compound	symmetry	case	functional	result
ordered Hf0.6Zr0.4Se2	#164	under biaxial strain of +0.5% in the (0001) plane	PBE+D3(BJ)	lattice constant a 3.747 Å; unit cell dimension c 30.26 Å; mass per unit volume 6.805 g/cm³; average distance from each atom to its closest neighbor 2.680 Å; min. Se–1NN distance 2.675 Å; largest Se–ligand distance in the first coordination shell 2.686 Å
molybdenum(IV) sulfide (MoS2)	-	free-standing 2D crystal	GGA-PBE	calculated direct band gap 1.808 eV